Calculated properties

reduced-density amorphous InGaZnO4 (ρ = 4.75 g cm⁻³), Ga atom (bonded to 3 O; to 4 O without the defect; 1.73 Å from the defect) at an O vacancy (charge 0; the missing O was bonded to 2 Ga and 1 Zn; nearest metals Zn at 1.3 Å, Ga at 1.6 Å, Ga at 1.7 Å, Ga at 3.5 Å and In at 3.8 Å)
functional: DFT (r2SCAN)
remark: such values missed their lab check; a learned potential made the glass
NQCC C_Q for Ga-71: 14.8 MHz
electric-field-gradient (EFG) asymmetry η: 0.47

complex of NbClF4 with SiH2ClF formed when NbF5 and SiH2Cl2 exchange ligands in the gas phase, singlet state
functional: ωB97X-D3(BJ)
d(Si–F) for the bond formed by the reaction: 1.65 Å
Mayer bond index of the Si-F bond that the reaction creates: 0.86

amorphous Si3N4 with 4.3 NH2 and 4.3 NH per nm², C atom (bonded to 3 H and Al; one of 2 alike) of intact adsorbed AlMe2Cl, coverage 0.86 per nm²
functional: PBEsol ΔSCF on r2SCAN+rVV10 geometries
remark: its lab check passed, but had no case like this; one small patch, and a learned potential made the glass; the surface is metastable, as it has a lower form
C 1s core ionization energy (relative to the vacuum level of the surface with no adsorbate, calibrated using one experimental peak): 287.15 eV

m-HfO2, Co replacing Hf (Co_Hf), charge -1, spin 2, about C1 symmetry, nucleus: O with 1 Co at 1.92 Å and 2 Hf at 2.04 to 2.12 Å, 1.92 Å from the atom with the most spin
functional: hybrid DFT (HSE06)
oxygen-17 hyperfine interaction tensor eigenvalue closest to zero: -12.7 MHz
intermediate-magnitude principal value of the ¹⁷O hyperfine tensor: -17.0 MHz
¹⁷O A-tensor eigenvalue of largest magnitude: -28.6 MHz
A_iso^core(¹⁷O): 6.40 MHz

aqueous conversion of [In(C3H4N2)(OH)(H2O)4]²⁺ (octahedral, singlet, ligand bound by 1 ring N, protonated at ring N) to [In(C3H4N2)(OH)(H2O)5]²⁺ (pentagonal bipyramidal, singlet, ligand bound by 1 ring N, protonated at ring N), balanced by liquid water; ligand, in any protonation state: pyrazole
functional: LC-ωPBE-D3(BJ)/SMD//B3LYP-D4 with no outer waters
remark: not checked against measurements
Gibbs energy change under standard-state conditions at 25 °C: 23.8 kJ/mol

cubic NiAl (space group Pm-3m), step running parallel to [011] on Al-terminated (100) terraces, unreconstructed, one layer high, from the vicinal (2 -1 1) surface with terraces 4.0 Å wide, second lowest-energy edge termination in PBEsol at midway chemical potentials, whose least coordinated atom is Ni with 8 neighbours, with 1 fewer Al atom per period than the crystal and its terraces would have
functional: DFT-PBEsol
decrease in step formation energy per step period upon structural relaxation: 147 meV
excess broken bonds over the flat terrace per repeat unit of the step edge (bond length ≤ 2.98 Å): 4
step-edge repeat length: 4.05 Å
step height: 2.86 Å

amorphous Al2O3 with 7.2 OH per nm², reaction PhPO3H2 → PC6H6O3* + H* (PhPO3H2 = phenylphosphonic acid), 1.11 nm² cell
functional: r2SCAN+rVV10
remark: one patch of a glass that a learned potential made; the slab has a lower form
length of the new H-O bond in the product: 1.03 Å

Si, B on a lattice site paired with Cr in an interstitial position (B_Si–Cr_i), charge 0, spin 5/2, about C3v symmetry, nucleus: Cr with 1 B at 2.25 Å and 9 Si at 2.47 to 2.79 Å, part of the defect and with the most spin
functional: hybrid DFT (HSE06)
remark: transition-metal guests' couplings missed their lab check; the orbital term is left out, and may be large
A_iso(⁵³Cr): 16.6 MHz
b(⁵³Cr) (hyperfine convention A∥ = a_iso + 2b): 0.04 MHz

one K interstitial in carbon-doped oxide (SiCOH) with one in four bridges being CH2, net charge +1, mean of the cells
functional: DFT (r2SCAN)
remark: not checked against measurements; the glass is a bond-switching model
activation barrier for moving 10 Å from the ground-state site: 1.00 eV

amorphous SiO2 with an OH coverage of 4.1 nm⁻², etch step (*O)2SiF2 + HCl(g) → (*O)SiClF2 + *OH (HCl breaking the Si-O back bond; once the site has reacted with 1 HF), one Si at the site coordinated before the step to F at 1.57 and 1.57 Å and O at 1.61 and 1.61 Å, 1.45 nm² simulation cell
functional: RPBE//r2SCAN+rVV10
remark: r2SCAN+rVV10 missed its lab check on barriers; one patch of a glass that a learned potential made; one site of one small amorphous model; the surface is metastable, as it has a lower form
E(TS) − E(adsorbed state): 1.53 eV
transition state energy with respect to the separated reactants: 1.43 eV
Ea,rev: 1.38 eV

GaN, N self-interstitial (N_i), total magnetic moment 1 μB for q = 0 and 0 μB for q = -1
functional: HISS + one-dimensional multiphonon theory with HSE06 coupling
remark: other routes probably dominate; such values missed their lab check badly, and real capture can be far faster
direct multiphonon electron capture cross-section at 300 K, charge state 0: 1.4e-19 cm²

SiI4 on the bare copper (111) surface, coverage 1.14 per nm², reacted: split into SiI (on Cu) and 3 × I (on Cu), 3 I-Si bonds opened
functional: vdW-DF2
shortest bond length between an Si atom of the adsorbate and an Cu atom of the surface: 2.31 Å

clean ruthenium (0001) surface, tetrakis(tert-butoxo)hafnium adsorbed on a full inhibitor layer of bis(dimethylamino)dimethylsilane (bound by SiMe2(NMe2)2 → SiC6H17N2* + ½ H2; 1.9 per nm²), cell footprint 1.57 nm²
functional: transition-state theory on r2SCAN+rVV10
remark: not checked against measurements; with estimated vibrations
kB T² d ln k_des/dT for molecular desorption at 250 °C: 0.82 eV
lg(A/s⁻¹) for desorption of the undissociated molecule, T = 250 °C: 20.8
log10 of the rate coefficient for molecular desorption in s⁻¹ at 150 °C: 11.0
log10 of the rate coefficient for molecular desorption in s⁻¹ at 250 °C: 12.9

Ga2O3 with an amorphous structure, O atom (bonded to 3 Ga; 3.39 Å from the defect) (the higher in coupling of 2 such) at interstitial H (charge -1; as a hydroxyl; nearest metals Ga at 2.0 Å, Ga at 2.5 Å, Ga at 2.5 Å, Ga at 3.1 Å and Ga at 3.7 Å)
functional: LAK on r2SCAN geometries
remark: such values missed their lab check; a learned potential made the glass; metals trap two of the electrons, and in HSE06 such forms are almost never as stable as charge +1
C_Q(¹⁷O): 5.31 MHz

adlayer of Cp on Si-terminated MnP-type RhSi(011) (axes b < a < c), 1.58 nm² of surface per periodic cell
functional: RPBE//rev-vdW-DF2
remark: not checked against measurements
E_f per adsorbate at 5.1 nm⁻² (average, referenced to CH4(g) and H2(g)): 7.22 eV

Ca + Fe system (two neutral atoms in free space), lowest-energy spin-unrestricted solution found
functional: scalar-relativistic r2SCAN
total spin squared ⟨S²⟩ at an interatomic distance of 0.5 Å: 2.01
total spin squared ⟨S²⟩ at an interatomic distance of 0.6 Å: 0.00
total spin squared ⟨S²⟩ at an interatomic distance of 0.7 Å: 0.00
total spin squared ⟨S²⟩ at an interatomic distance of 0.8 Å: 0.00
total spin squared ⟨S²⟩ at an interatomic distance of 0.9 Å: 0.00
total spin squared ⟨S²⟩ at an interatomic distance of 1 Å: 0.00